First-principles data

DFT-HSE06 gives the strontium–vacancy complex (SrHf–VO) in monoclinic HfO$_2$ [P2$_1$/c] (most stable geometry for each charge state) (remark: the supercell may bias an open shell's anisotropy; not checked against measurements) a strain derivative of the defect formation energy, dE_f/dε, for biaxial tension in the (001) plane, q = -1, E$_F$ at the VBM of -195 meV/% and a strain coefficient of the formation energy for uniaxial stress along [100], tension positive, charge state q = -1, E$_F$ = VBM of -78 meV/%. DFT-HSE06 predicts that the magnesium–nitrogen complex (MgAl–NO) in α-Al$_2$O$_3$ (most stable geometry for each charge state) (remark: the supercell may bias an open shell's anisotropy; not checked against measurements) has a rate of change of formation energy with (001) in-plane biaxial tensile strain at charge 0 of -175 meV/%, a rate of change of the formation energy with uniaxial-stress tensile strain along [100], q = 0, lowest value over orientations of -78 meV/% and a dE_f/dε for uniaxial stress ∥ [100] (ε > 0 in tension, q = 0, max. over orientations) of -51 meV/%.